| compound | system | functional | remark | Ru 3d5/2 BE shift from the substrate signal [eV] |
|---|---|---|---|---|
| bare RuAl(110) | surface Ru atom (bonded to 6 Al and 4 Ru, and to Sn of the adsorbate; level with the adsorbate-free surface's top heavy atom) beside reacted SnCl4 (split into Cl2Sn (on Ru) and 2 × Cl (on Al and Ru)), coverage 1.00 per nm² | RPBE ΔSCF on r²SCAN+rVV10 geometries | its lab check passed, but had no case like this; other products may be lower | 0.13 |